crystal	space group	system	functional	remark	result
Ba2IrCu	No. 160	+1.5% (0001) biaxial strain, out-of-plane dimension fixed	DFT (PBEsol)	doubtful	mean Fermi speed 2.724 10⁵ m/s
Zr2S	No. 194	-0.75% strain applied along the [0001] axis	GFN1-xTB (tight binding)	without LO-TO splitting	highest phonon wavenumber at q = 0 (without LO–TO splitting) 162 cm⁻¹
In2Ga2AsBi3	No. 25	-	DFT (PBEsol)	-	elastic Debye temperature θD 168.2 K
double perovskite Ca3WO6	-	(100) biaxial strain, ε = +2.4%	hybrid DFT (HSE06)	-	d_max from Ca to its first coordination shell 2.841 Å; lattice strain perpendicular to the (100) planes -1.619 %